Calculated properties

Formula, Space group, Method, Remark, Result, experiment
GaSiO3, P-31m, BLYP, -, volume 12.2 Å^3/atom, -
SbSeI, P6_3mc, HSE06+D3, -, calculated energy gap 1.69 eV, "SbSeI (Pnma): optical gap 1.66 eV (single crystal, 300 K, optical transmission)"
Nb3TaMo4, P4/mmm, DFT (PBEsol), -, "near-Fermi-level density of states (DOS, window half-width ≈ 0.2 eV) 0.632 states/eV per atom; GH 87.25 GPa; Hill-averaged Young's modulus 233.0 GPa; single-crystal elastic constant C11 411.1 GPa; single-crystal elastic constant C12 148.8 GPa; single-crystal elastic constant C13 149.4 GPa", -
Nb2CrMn3Ir6, C2/m, DFT (LDA), doubtful: it includes the strain energy of another functional's geometry, E_form -0.30 eV/atom, -